Calculated properties

Mo2S3Te (space group P-6m2) (+1% isotropic strain within the (0001) plane) was studied in PBE+D3(BJ), where its strain normal to the (0001) plane equals -0.365 %.